Computed values

[r²SCAN+rVV10] amorphous In2O3, reaction In-O + H2O → In-OH + H-O of one molecule with one In-O bond, at one 2.02 Å bond picked for a low transition state, with the attacked In bonded to 6 O, and the leaving O to 3 In at angles of 98° and 138° to the bond, with the molecule beside it, before it reacts (remark: a learned potential made the glass; other bonds change too): distance of the departing oxygen atom from the attacked indium atom = 2.02 angstrom, d(In–O) between the attacked atom and the O from the molecule = 2.34 angstrom, distance of the transferred hydrogen atom from the molecule's oxygen atom = 1.00 angstrom, O···H distance (leaving atom to transferred atom) = 2.38 angstrom
[r²SCAN+rVV10] a-InGaZnO4, reaction In-O + H2O → In-OH + H-O of one molecule with one In-O bond, at one 2.09 Å bond picked as typical, with the attacked In bonded to 5 O, and the leaving O to 1 Ga, 1 Zn and 1 In at angles of 102° and 137° to the bond, in the product (remark: a learned potential made the glass; other bonds change too; the attacked bond doesn't fully break; the search may have missed a lower form): distance of the departing oxygen atom from the attacked indium atom = 2.54 angstrom, d(In–O) between the attacked atom and the O from the molecule = 2.25 angstrom, distance of the transferred hydrogen atom from the molecule's oxygen atom = 1.53 angstrom, O···H distance (leaving atom to transferred atom) = 0.99 angstrom